With r2SCAN-D4//ωB97X-D3(BJ), we obtain for the gas-phase ion-pair formation e⁻ + Hf(OMe)4(CO) → Hf(OMe)3(CO)⁺ + OCH3⁻ + e⁻ (remark: not checked against measurements) a 0 K thermochemical threshold energy of 8.40 eV.

Calculations on gas-phase negative ion formation via e⁻ + InHI2 → InI2 + H⁻ with r2SCAN-D4//ωB97X-D3(BJ) (remark: not checked against measurements) yield a 0 K thermochemical threshold energy of 1.88 eV.

With B2GP-PLYP-D3(BJ)//ωB97X-D3(BJ), we obtain for the gas-phase dissociative ionization e⁻ + IrCp(CO)(NH3) → IrCp(CO) + NH3⁺ + 2 e⁻ (remark: not checked against measurements; a ground state's spin is unsure) a 0 K thermochemical threshold energy of 11.78 eV.

Calculations on the EI fragmentation PH2(SH) + e⁻ → [SH]⁺ + PH2 + 2e⁻ (gas phase) with PBE0-D3(BJ)//ωB97X-D3(BJ) (remark: not checked against measurements) yield a 0 K thermochemical threshold energy of 13.15 eV.

With B2GP-PLYP-D3(BJ)//ωB97X-D3(BJ), we obtain for the gas-phase dissociative ionization e⁻ + SiH3(NC4H8) → SiH2(NC4H8)⁺ + H + 2 e⁻ (ligand: pyrrolidino) (remark: not checked against measurements) a 0 K thermochemical threshold energy of 9.75 eV.

With r2SCAN-D4//ωB97X-D3(BJ), we obtain for the gas-phase dissociative electron attachment e⁻ + GaMe2(NiPr2) → GaMe2⁻ + NiPr2 (remark: not checked against measurements) a 0 K thermochemical threshold energy of 2.20 eV.

Calculations on the gas-phase ion-pair process e⁻ + SnF(OH)2 → SnF(OH)⁺ + OH⁻ + e⁻ with CCSD(T)//ωB97X-D3(BJ) (remark: not checked against measurements) yield a 0 K thermochemical threshold energy of 10.20 eV.

Calculations on the gas-phase dissociative electron attachment e⁻ + GeCl2(OMe) → GeCl(OMe) + Cl⁻ with r2SCAN-D4//ωB97X-D3(BJ) (remark: not checked against measurements) yield a 0 K thermochemical threshold energy of -1.52 eV.

Calculations on the gas-phase dissociative ionization e⁻ + IrMeCl → IrCl + CH3⁺ + 2 e⁻ with CCSD(T)//ωB97X-D3(BJ) (remark: not checked against measurements; a ground state's spin is unsure) yield a 0 K thermochemical threshold energy of 12.49 eV.

Calculations on the reaction Rh(C2H4)2(g) + e⁻ → Rh(C2H4)⁻(g) + C2H4(g) with ωB97M-V//ωB97X-D3(BJ) (remark: not checked against measurements; spin-contaminated) yield a 0 K thermochemical threshold energy of 1.08 eV.

With B2GP-PLYP-D3(BJ)//ωB97X-D3(BJ), we obtain for gas-phase negative ion formation via e⁻ + SeHCl → SeH + Cl⁻ (remark: not checked against measurements) a 0 K thermochemical threshold energy of -1.10 eV.

Calculations on the gas-phase dissociative ionization e⁻ + Sn(vinyl)3 → Sn(vinyl)2⁺ + C2H3 + 2 e⁻ with PBE0-D3(BJ)//ωB97X-D3(BJ) (remark: not checked against measurements) yield a 0 K thermochemical threshold energy of 9.47 eV.

Calculations on the gas-phase electron-impact dissociative ionization e + InF(OH)2 → In(OH)2⁺ + F + 2e with PBE0-D3(BJ)//ωB97X-D3(BJ) (remark: not checked against measurements) yield a 0 K thermochemical threshold energy of 12.13 eV.

Calculations on the gas-phase dissociative ionization e⁻ + PH2(OtBu) → PH(OtBu) + H⁺ + 2 e⁻ with CCSD(T)//ωB97X-D3(BJ) (remark: not checked against measurements) yield a 0 K thermochemical threshold energy of 16.84 eV.

Calculations on BCl2⁻ formation by electron attachment to gas-phase BHCl2 with loss of a neutral hydrogen atom with ωB97M-V//ωB97X-D3(BJ) (remark: not checked against measurements) yield a 0 K thermochemical threshold energy of 3.08 eV.

Calculations on the gas-phase ion-pair formation e⁻ + SiCl(OMe)3 → Si(OMe)3⁺ + Cl⁻ + e⁻ with r2SCAN-D4//ωB97X-D3(BJ) (remark: not checked against measurements) yield a 0 K thermochemical threshold energy of 7.68 eV.

With r2SCAN-D4//ωB97X-D3(BJ), we obtain for gas-phase negative ion formation via e⁻ + TeOF2 → TeOF + F⁻ (remark: not checked against measurements) a 0 K thermochemical threshold energy of 0.81 eV.

With B2GP-PLYP-D3(BJ)//ωB97X-D3(BJ), we obtain for the gas-phase dissociative ionization e⁻ + [GaH3]2 → GaH3⁺ (as loosely held pieces) + GaH3 + 2 e⁻ (remark: not checked against measurements) a 0 K thermochemical threshold energy of 11.20 eV.

Calculations on the gas-phase dissociative electron attachment e⁻ + SnCl2(NH3) → SnCl(NH3) + Cl⁻ with r2SCAN-D4//ωB97X-D3(BJ) (remark: not checked against measurements) yield a 0 K thermochemical threshold energy of 0.61 eV.

With B2GP-PLYP-D3(BJ)//ωB97X-D3(BJ), we obtain for the gas-phase dissociative electron attachment e⁻ + PdCp(allyl) → PdCp + allyl⁻ (remark: not checked against measurements; a structure keeps a stray imaginary mode) a 0 K thermochemical threshold energy of 2.89 eV.

With B2GP-PLYP-D3(BJ)//ωB97X-D3(BJ), we obtain for the gas-phase electron-impact dissociative ionization e + TaOF → TaO⁺ + F + 2e (remark: not checked against measurements) a 0 K thermochemical threshold energy of 13.73 eV.

With ωB97M-V//ωB97X-D3(BJ), we obtain for Ni(C2H4)(CO)⁻ formation from gaseous Ni(C2H4)(CO)2 by electron-induced dipolar dissociation with loss of CO⁺ (remark: not checked against measurements; the double hybrid and the other functionals disagree) a 0 K thermochemical threshold energy of 15.34 eV.

With CCSD(T)//ωB97X-D3(BJ), we obtain for the gas-phase ion-pair dissociation e⁻ + WH3 → WH2⁺ (rearranged) + H⁻ + e⁻ (remark: not checked against measurements) a 0 K thermochemical threshold energy of 10.34 eV.

Calculations on the gas-phase dissociative ionization e⁻ + B(iPr)Cl2 → B(iPr)Cl + Cl⁺ + 2 e⁻ with ωB97M-V//ωB97X-D3(BJ) (remark: not checked against measurements) yield a 0 K thermochemical threshold energy of 18.29 eV.